DFT results

CaCd2P2 in P-3m1 by r2SCAN with spin–orbit coupling → undoped Seebeck coefficient (900 K) -272 μV/K
orthorhombic Ba2MgBi2 in #72 by r2SCAN with spin–orbit coupling (remark: The undoped crystal's own electrons and holes change the coefficient by 10 μV/K or more up to 10¹⁸ per cm³ at 600 K and up to 10¹⁹ at 900 K, and the second set's often at heavier doping and lower temperature too. Those values hang on the gap, and on giving electrons and holes the same relaxation time. r2SCAN usually makes a gap too narrow. HSE06 gives these bands a gap of 0.51 eV) → undoped Seebeck coefficient (c, 300 K) 4 μV/K, undoped Seebeck coefficient (c, 600 K) 69 μV/K, undoped Seebeck coefficient (c, 900 K) 99 μV/K
triclinic Bi4O7 in #2 by r2SCAN with spin–orbit coupling (remark: The undoped crystal's own electrons and holes change the coefficient by 10 μV/K or more up to 10¹⁸ per cm³ at 900 K, and the second set's often at heavier doping and lower temperature too. Those values hang on the gap, and on giving electrons and holes the same relaxation time. r2SCAN usually makes a gap too narrow. HSE06 gives these bands a gap of 2.14 eV) → undoped Seebeck coefficient (900 K) -494 μV/K
trigonal Mg3Nb6O11 in #164 by r2SCAN with spin–orbit coupling (remark: The undoped crystal's own electrons and holes change the coefficient by 10 μV/K or more up to 10¹⁹ per cm³ at 600 K and up to 10²⁰ at 900 K, and the second set's often at heavier doping and lower temperature too. Those values, of which some even have their sign reversed, hang on the gap, and on giving electrons and holes the same relaxation time. r2SCAN usually makes a gap too narrow. HSE06 gives these bands a gap of 1.20 eV) → undoped Seebeck coefficient (300 K) -212 μV/K, undoped Seebeck coefficient (600 K) -98 μV/K, undoped Seebeck coefficient (900 K) -48 μV/K